First-principles data

PbOs4Sb12 [Im-3]; DFT-r2SCAN; calculated bandgap energy: 0.00 eV
GaIn5Pt3Rb [R-3m]; DFT-HSE06; calculated bandgap energy: 0.00 eV
antifluorite potassium selenide [Fm-3m]; DFT-HSE06; calculated bandgap energy: 3.01 eV
ordered Hg0.25Cd0.75Te0.5Se0.5 [Pmn2_1]; DFT-HSE06; calculated bandgap energy: 1.01 eV